With HSE06, we obtain for Zr2Pd2AlBi (space group No. 122) a calculated E$_{g}$^dir of 0.70 eV, a calculated band gap including spin-orbit coupling of 0.67 eV and a calculated E$_{g}$^dir (with SOC) of 0.67 eV.

With r2SCAN, we obtain for tetragonal Ca$_{2}$RhAg (space group P4/mmm, tetragonal) a 4d-projected electron count per Rh site in the occupied bands of 9.0, a mean energy of the filled rhodium 4d states measured from the Fermi level of -1.43 eV, a 4d-projected electron count per Ag site in the occupied bands of 9.9 and a mean energy of the filled silver 4d states measured from the Fermi level of -5.22 eV.

Calculations on hexagonal Y$_{6}$PdBi$_{2}$ (space group P$\bar{6}$2m, hexagonal) with r2SCAN+rVV10 yield an intraband plasma frequency of 2.23 eV, an RMS Fermi velocity of 2.98 ×10⁵ m/s, a product of electrical resistivity ρ and carrier mean free path λ of 32.6 ×10⁻¹⁶ Ω m², a lowest free-carrier plasma energy of 1.38 eV, a max. plasma freq. of 3.33 eV and a product of bulk resistivity and mean free path (ρ$_{0λ}$) along the optimal axis of 15.6 ×10⁻¹⁶ Ω m².

Calculations on monoclinic CeNiH$_{4}$ (space group P2$_{1}$/m, monoclinic) with r2SCAN yield a minimum nickel–hydrogen bond distance d$_{min}$ of 1.62 Å and a minimum cerium–hydrogen bond distance d$_{min}$ of 2.41 Å.

With HSE06, we obtain for Li4GaRhO6 (space group C2) a calculated energy band gap of 0.88 eV.

Calculations on tetragonal LaRuGe (space group I4/mmm, tetragonal) with r2SCAN yield a bulk modulus B of 68 GPa.

With r2SCAN shifted to the HSE06 gap, we obtain for monoclinic BaY$_{2}$Si$_{2}$S$_{8}$ (space group Cc, monoclinic) a real part of the refractive index for E ∥ b at 589 nm of 2.35, a refractive index at 589 nm for light polarized almost perpendicular to the bc plane of 2.36 and a n at 589 nm along the indicatrix axis 3° from the crystallographic c axis of 2.41.

With r2SCAN+U, we obtain for monoclinic FeSnF$_{4}$ (space group C2/c, monoclinic) a heat of formation of -2.46 eV atom⁻¹.

With r2SCAN, we obtain for monoclinic YSc$_{2}$ (space group Cm, monoclinic) a cell volume per atom of 27.8 A^3/atom.

Calculations on cubic NiPtCuGa (space group F$\bar{4}$3m, cubic) with r2SCAN yield a L* value of 79, an a* coordinate in CIELAB color space of -4, a b* value of 2 and a chroma (C*$_{ab}$) of 5.

With r2SCAN, we obtain for Ca3Ni6IrB2 (space group R-3m) a ρλ along the worst axis of 20.8 ×10⁻¹⁶ Ω m².

Calculations on Ho2O3 (space group C2/m) with r2SCAN yield an effective mass of holes in the b direction of 2.3 mₑ, a m$_{h}$ at 20° to the (100) plane normal of 2.9 mₑ and a m* of holes at 20° from the c-axis of 5.5 mₑ.

Calculations on monoclinic Cs$_{2}$ReClF$_{6}$ (space group C2/m, monoclinic) with r2SCAN yield a cell volume per atom of 22.2 A^3/atom.

Calculations on orthorhombic PbAlO(BO$_{3}$) (space group Pnma, orthorhombic) with r2SCAN yield a 2p-projected electron count per B site in the occupied bands of 1.1, a normalized first moment of the occupied B 2p projected density of states about the VBM of -5.08 eV, a 2p-projected electron count per O site in the occupied bands of 5.0 and a normalized first moment of the occupied O 2p projected density of states about the VBM of -3.31 eV.

With r2SCAN, we obtain for monoclinic Sc$_{6}$SnAs$_{3}$P$_{2}$ (space group C2/m, monoclinic) a heat of formation of -1.40 eV atom⁻¹.

With r2SCAN+U, we obtain for trigonal AgCoInF$_{6}$ (space group P$\bar{3}$1c, trigonal) a cell volume per atom of 14.7 A^3/atom.